NbNaRb<sub>2</sub>O<sub>4</sub> (space group I-42m)
functional: SevenNet-0+D3(BJ) (machine-learned potential)
lowest optical phonon at the zone centre (negative if imaginary): 65.07 cm⁻¹

Fe2Co3PtNi2 (space group Cmmm)
functional: PET-OMat-S (machine-learned potential)
lowest optical phonon at the zone centre (negative if imaginary): 113.1 cm⁻¹